At the PBEsol level, rocksalt LaS (space group Fm3̄m) shows a DOS within ~0.2 eV of E_F of 0.538 states/eV per atom and a mean Fermi velocity ⟨v_F⟩ of 7.339 10⁵ m/s.
At the PBE level, the (010) surface plane of VLi₂O₃ (space group Cc) (film thickness 4.2 Å) shows a mean NN distance of 1.790 Å, a geometric slab thickness excluding atomic radii of 4.035 Å and a min. internuclear distance of 1.713 Å.
According to PBE, Ga substituting for Ge in SiGeO4 (space group Cmmm) (1 in 4) has a substitution energy of 1.04 eV.
According to r2SCAN+rVV10, a neutral Ba-site vacancy in BaS₂ (space group C2/c) (S-rich limit, 24-atom supercell) has an energy of formation of 2.09 eV.
At the GFN1-xTB (tight binding) level, Ga substituting for Si (site 5 of 7) in MoSi7C8 (space group R3m) (3.57% Ga) (remark: doubtful: the average over energy may be far from the value at the Fermi level itself, and can even change the other way) shows a DOS within ~0.4 eV of E_F of 0.120 states/eV per atom.
According to PBEsol, Mg₃Pb₂SnSe₆ (space group C2/m) (remark: doubtful: it includes the strain energy of another functional's geometry) has an energy of mixing ΔE_mix (reference states: PbMgSe₂ and SnMgSe₂, both in space group R3̄m) of 0.640 meV/atom.
According to HSE06, neutral antisite Bi on the S sublattice (site 3 of 3) in Bi₄S₃Te₃ (space group Cm) (30-atom supercell) (remark: doubtful: a missing or small moment may come from starting with too little spin, or none) has a theoretical E_LUMO − E_HOMO of 0.000 eV, a total spin moment m_s of the cell of 0.000 μB and a maximum atom-resolved spin moment of 0.000 μB.
According to optB86b-vdW, the (110) surface plane of body-centered cubic Mo (film thickness 8.9 Å) has a DOS within ~0.2 eV of E_F of 0.980 states/eV per atom.